ordered Ge1.5Sn1.5C (space group R3m, No. 160)
functional: PET-OMat-S (machine-learned potential)
mean atomic volume: 20.5 Å³/atom

ZrS2 (space group P-3m1)
functional: PBE+D3(BJ)
remark: doubtful
mean atomic volume: 21.8 Å³/atom

MoCrTe4 (space group P-6m2)
functional: rev-vdW-DF2
mean atomic volume: 25.4 Å³/atom

Pd1 Pt1 Si2 (space group P2_1/m, No. 11), -1.5% uniaxial strain parallel to [010]
functional: PET-OMat-S (machine-learned potential)
mean atomic volume: 15.2 Å³/atom